Calculated properties

According to DFT-r2SCAN, the interface between Mg and ZnS(001) has an interfacial energy of -1.87 J/m^2. According to DFT-r2SCAN, the interface between CaAu5 and AlGaN2(0001) has an interfacial energy of 0.90 J/m^2. According to DFT-r2SCAN, the interface between HfGe and Ge(001) has an interfacial energy of 1.41 J/m^2. According to DFT-r2SCAN, the interface between HfB2 and ZnO(000-1) has an interfacial energy of -2.38 J/m^2. At the DFT-r2SCAN level, the interface between Ir2Si and Si(110), with segregated In shows an interfacial energy of -0.19 J/m^2. At the DFT-r2SCAN level, YB12 on AlP(001) shows an interfacial energy of 1.55 J/m^2. According to DFT-r2SCAN, the interface between NiSi2 and AlGaN2(10-10) has an interfacial energy of 1.39 J/m^2. At the DFT-r2SCAN level, the interface between YGe and ZnO(10-10) shows an interfacial energy of -2.52 J/m^2.